First-principles data

## ordered Hf0.5Ti0.5O2 (space group Pmmm), +0.75% axial strain in the [010] direction
PET-OMat-S (machine-learned potential) results
ΔE vs. the undeformed cell: 0.753 meV per atom
longitudinal stress in uniaxial tension (+) or compression (−): 2.744 GPa

## trigonal Te (space group P3221), +1% uniaxial strain along [1-100]
PBE+D3(BJ) results
ΔE vs. the undeformed cell: 0.303 meV per atom
longitudinal stress in uniaxial tension (+) or compression (−): 0.298 GPa

## ordered MoS0.5Se1.5 (space group P3m1), (0001) biaxial strain, ε = -1.5%
GFN1-xTB (tight binding) results
remark: doubtful: it relaxed to a cell whose proportions differ from the given one's by over 8%
ΔE vs. the undeformed cell: 4.713 meV per atom
mean in-plane stress (negative in compression): -2.579 GPa

## zuktamrurite (iron diphosphide), (001) biaxial strain, ε = +4.5%
MACE-MPA-0 (machine-learned potential) results
ΔE vs. the undeformed cell: 63.83 meV per atom
mean in-plane stress (negative in compression): 16.76 GPa

## Mn-Fe-Ni compound MnFe2Ni2 (space group I4mm), +2% axial strain in the [001] direction
SevenNet-l3i5 (machine-learned potential) results
ΔE vs. the undeformed cell: 2.161 meV per atom
longitudinal stress in uniaxial tension (+) or compression (−): 3.579 GPa

## indium(III) antimonide-I, -1% axial strain in the [110] direction
MACE-MPA-0 (machine-learned potential) results
ΔE vs. the undeformed cell: 0.532 meV per atom
longitudinal stress in uniaxial tension (+) or compression (−): -0.476 GPa

## wurtzite CdTe (space group P63mc), +1% biaxial strain in the (0001) plane
revPBE results
ΔE vs. the undeformed cell: 1.330 meV per atom
mean in-plane stress (negative in compression): 0.528 GPa

## InGaP2 (space group P3m1), +4.5% shear strain between [11-20] and [1-100]
CHGNet 0.3.0+D3(BJ) (machine-learned potential) results
ΔE vs. the undeformed cell: 1.209 meV per atom
shear stress: 0.433 GPa